DFT results

formula	space group	system	method	calculated smallest valence-to-conduction band gap at the same k-point [eV]	experiment
pyrite-type FeTe2	Pa-3	(001) surface, 12.4 Å film	HSE	1.549	-
Al2O7Si2	-	film with its surfaces parallel to the (010) planes, about 12 Å thick (on the ordered crystal's own axes), with In for the outermost Al	r²SCAN	3.309	-
rhombohedral In2S3 (indium sulfide)	R-3c, #167	(11-20) surface plane, 13.1 Å film	GGA-PBEsol	0.470	bulk In2S3 (β, I41/amd): smallest direct gap = 2.03 eV (300 K, optical)
(010) monoclinic AuBiCaSe3 surface	P2_1/m, #11	4.0 Å film	HSEsol	2.040	-
tetragonal ZnAl2Se4 (zinc aluminum selenide)	I-42m, #121	-	HSE	3.093	ZnAl2Se4 (I-4): band gap = 3.5 eV (single crystal, 298 K)
Sn2S3Se	P-1	-	r2SCAN+D3(BJ)	1.247	-
CdZn2STe2	Imm2	-	r2SCAN+SOC	0.996	-
KLaS2	R-3m	(11-20) surface, 8.5 Å film	HSE12s	3.442	-